DFT results

We ran PBE+D3(BJ) on CuInBr4 (copper indium bromide) (P3m1) and found that its heat of formation is -0.61 eV per atom.
We ran MACE-MPA-0 (machine-learned potential) on OsFeNi6 (C2/m) (+1.5% biaxial strain in the (001) plane) and found that its cell volume per atom is 11.7 Å3/atom.
We ran PET-OMat-S (machine-learned potential) on Ta2NbCN2 (Amm2) and found that its heat of formation is -0.89 eV per atom.
We ran PBE on Ba2ScTaO6 (barium scandium tantalum oxide) (P4/mmm) (remark: doubtful: it includes the strain energy of another functional's geometry) and found that its heat of formation is -3.09 eV per atom.
When GaAl7P8 (gallium aluminum phosphide) (R3m) is calculated with PBE (remark: doubtful: it includes the strain energy of another functional's geometry), the heat of formation is -0.61 eV per atom.
We ran r2SCAN on intermetallic Li3Ag3Sn2 (R3m) (+1% strain applied along the [1-100] axis) and found that its average DOS within approximately ±0.2 eV of the Fermi level is 0.246 states/eV per atom, its E(ε) − E(0) is -0.494 meV atom⁻¹ and its applied uniaxial stress (σ > 0 for tension) is -0.221 GPa.
When Ti5Cr2N7 (titanium chromium nitride) (C2/m) (C2/m ordering, 33% unlike pairs) is calculated with r2SCAN (remark: doubtful: it includes the strain energy of another functional's geometry), the energy relative to the C2/m ordering with 38% unlike pairs is -13.87 meV atom⁻¹.
We ran r2SCAN on WMoN2 (Pmm2) (+1.5% uniaxial strain along [010]) and found that its average DOS within approximately ±0.2 eV of the Fermi level is 0.504 states/eV per atom, its mean Fermi velocity ⟨v_F⟩ is 5.501 10⁵ m/s, its E(ε) − E(0) is 4.311 meV atom⁻¹ and its applied uniaxial stress (σ > 0 for tension) is 8.902 GPa.